Within DFT (r2SCAN), germanium at the titanium position in NiAs-type titanium(II) selenide (substituted fraction x = 1/18) is found to have a density of states within about 0.4 eV of the Fermi level of 0.734 states/eV per atom. rhombohedral Mg2Pd3Sn2 [R3m] was studied in LAK, where its density of states within about 0.4 eV of the Fermi level equals 0.361 states/eV per atom. A neutral titanium monovacancy (site 1 of 2) in hexagonal Ti4C2PSe [P-6m2] (cell size N_atoms = 32) was studied in HSE12, where its density of states within about 0.4 eV of the Fermi level equals 0.293 states/eV per atom. Within DFT (r2SCAN), Ga substituting for Ti in Ti4Co7Ge6 [Im-3m] (1 in 8) is found to have a density of states within about 0.4 eV of the Fermi level of 0.697 states/eV per atom. Within AM05, cubic Ir8NbSn15 [F-43m] is found to have a density of states within about 0.4 eV of the Fermi level of 0.415 states/eV per atom. Within hybrid DFT (HSE06), hexagonal Ti4SiC2Sb [P-6m2] is found to have a density of states within about 0.4 eV of the Fermi level of 0.404 states/eV per atom. Within rev-vdW-DF2, nickel at the gold position (7-fold site) in trigonal YScAu2Ge2 [P3m1] (substituted fraction x = 1/8) is found to have a density of states within about 0.4 eV of the Fermi level of 0.203 states/eV per atom. Within hybrid DFT (HSE06), a neutral titanium-on-molybdenum antisite (4-fold site) in monoclinic Ti5Mo5Ge3Si3 [Cm] (cell size N_atoms = 32) is found to have a density of states within about 0.4 eV of the Fermi level of 0.351 states/eV per atom. Within DFT (r2SCAN), tetragonal FeCo2Ni2 [I4mm] is found to have a density of states within about 0.4 eV of the Fermi level of 0.848 states/eV per atom, a spin polarisation near the Fermi level of -66.30 % and a largest spin moment on one atom of 2.916 μB. Within WC, hexagonal Ti5Co [P6_3/mmc] is found to have a density of states within about 0.4 eV of the Fermi level of 1.216 states/eV per atom. A neutral palladium-on-tellurium antisite in trigonal Pd2AuTe6 [P-31m] (cell size N_atoms = 27) was studied in DFT (r2SCAN) (remark: doubtful: the cells may differ in a second way, such as a distortion that only some of them made, so their differences needn't come from the stated change), where its density of states within about 0.4 eV of the Fermi level equals 0.446 states/eV per atom. Ag substituting for Ta in Ta2AlC MAX phase [P63/mmc] (1 in 16) was studied in HSE12s, where its density of states within about 0.4 eV of the Fermi level equals 0.269 states/eV per atom.